DFT results

- rhombohedral Ag3ScZrTe5 in R3m: r2SCAN+rVV10 formation energy -0.64 eV atom⁻¹
- hexagonal YZr2Te3 in P6_3/mmc: r2SCAN+rVV10 formation energy -1.19 eV atom⁻¹